{"compound": "PrRu₂Ge₂", "space_group": "I4/mmm", "method": "DFT-PBE", "E_form [eV atom⁻¹]": -0.63}